| Crystal | Symmetry | Method | Ir–Cl nearest-neighbor distance [angstrom] | Ir–Br nearest-neighbor distance [angstrom] | Rb–Br nearest-neighbor distance [angstrom] |
|---|---|---|---|---|---|
| IrRb2Br5Cl | I4mm | r2SCAN+rVV10 | 2.35 | 2.47 | 3.61 |